At the optB88-vdW level, O7Si2VZr in C2 (FM ordering) (remark: doubtful: it includes the strain energy of another functional's geometry) shows a formation energy per atom of -2.94 eV per atom.
According to HSE06, Ni2TaZn3 in P4/mmm (remark: doubtful: it includes the strain energy of another functional's geometry) has a formation energy per atom of -0.14 eV per atom.
According to r2SCAN, Br4PbTl2 in C2/m has a formation energy per atom of -1.12 eV per atom.
According to LDA, SnTe2Zn in P6_3mc (remark: doubtful: it includes the strain energy of another functional's geometry) has a formation energy per atom of -0.18 eV per atom.
According to PBEsol, AlCdSbTe in R3m has a formation energy per atom of -0.24 eV per atom.
According to PBEsol, AlCuIn4Te8 in P-42m has a formation energy per atom of -0.27 eV per atom.
According to vdW-DF3-opt2, HfGe2 (hafnium digermanide) in P6/mmm has a formation energy per atom of 0.02 eV per atom.
At the r2SCAN+D3(BJ) level, AlP5Sb4 in I-4m2 (remark: doubtful: it includes the strain energy of another functional's geometry) shows a formation energy per atom of 0.26 eV per atom.
According to RPA@r2SCAN, GeZr5 in P-62m has a formation energy per atom of -0.17 eV per atom.
At the rev-vdW-DF2 level, MoNbSe2Te2 in P3m1 (remark: doubtful: it includes the strain energy of another functional's geometry) shows a formation energy per atom of -0.39 eV per atom.
At the PBEsol level, AgCu2Pt2 in I4mm shows a formation energy per atom of -0.01 eV per atom.
At the r2SCAN level, Ga4NbSe8 in C2/m shows a formation energy per atom of -0.61 eV per atom.